TiNi2Si6 (space group P-3m1) / PET-OMat-S (machine-learned potential) / lowest optical-branch frequency at the BZ center (negative for an imaginary mode): 106.0 cm-1